compound; symmetry; system; method; remark; calculated band gap Eg [eV]; experimental value
TeSe; P1, #1; +1% uniaxial strain along [100], other dimensions held; revPBE0; doubtful: the step to a band edge, which was taken from another method's bands, may not hold here; 1.85; unstrained Se0.5Te0.5 (alloy, P3121): optical gap = 0.75 eV (approximate, nominal composition, optical absorption)
Ag₇Cu₃; C2/m, #12; at 12 GPa; r2SCAN; -; 0.00; -
SnSe2; R-3m; +3% uniaxial strain along [11-20], other dimensions held; rMS-RPBEl; -; 0.60; unstrained SnSe2 (phase not stated): band gap = 1.0 eV (indirect, bulk)
BaHfAsPO₈; Cm, #8; +2.4% biaxial strain in the (100) plane, other dimensions held; PBEsol; -; 4.21; -
C₇H₅IO₂; P2₁, #4; at 1.5 GPa; HSE06+D3(BJ); -; 2.89; -
SrScS₂; R3̄m, #166; -; PBEsol; -; 0.00; -
CaSiN2; I-42d; -; HSE06; -; 5.41; CaSiN2 (orthorhombic, Pbca): optical gap = 4.16 eV (powder, diffuse reflection spectrum)
Zr₃Pt₂NiGe₃; P3m1, #156; -1% biaxial strain in the (11-20) plane; r2SCAN+SOC; -; 0.83; -